First-principles data

Calculations on an As vacancy with added F near the interface of Al2O3 on Ga-terminated GaAs(001) (1.7 Å into the GaAs from interface 1, the upper cation-terminated (001) face of GaAs against Al2O3) with HISS (remark: one site in one model; includes a wider rearrangement of the stack; its depth differs with its charge; the same calculation in HSE06 missed its lab check) yield a +2/0 CTL relative to the GaAs VBM of 0.42 eV and a 0/-2 CTL relative to the GaAs VBM of 1.41 eV.

Calculations on an H interstitial near where pseudomorphic Al0.25Ga0.75As meets the (001) face of GaAs (2.8 Å into the Al0.25Ga0.75As from interface 1, bonded to 1 As + 1 Ga at charge +1, bonded to 1 Al at charge -1) with HSE06 (remark: one site in one model; a metastable level; this method missed its lab check) yield a 0/-1 CTL relative to the GaAs VBM of 0.11 eV, a CTL (0/-1) depth below the GaAs CBM of 1.14 eV, a 0/-1 CTL relative to the Al0.25Ga0.75As VBM of 0.25 eV and a CTL (0/-1) depth below the Al0.25Ga0.75As CBM of 1.32 eV.

Calculations on HfO2/GaAs(110) with Ga_As near the interface (3.1 Å into the GaAs from interface 1, the upper (110) face of GaAs against HfO2, site bonded to 4 Ga) with HISS (remark: one site in one model; includes a wider rearrangement of the stack; not converged with the cell's size; the same calculation in HSE06 missed its lab check) yield a +2/0 CTL relative to the GaAs VBM of 0.31 eV.